Computed values

| Formula | Symmetry | Theory | Density [g/cc] | Energy relative to the most stable decomposition products [meV per atom] | Cohesive energy (E_coh) [eV per atom] | DOS at the Fermi level [per eV per atom] |
|---|---|---|---|---|---|---|
| B5Ce | P4/mmm, No. 123 | DFT (PBE) | 4.85 | 225 | 6.27 | 0.83 |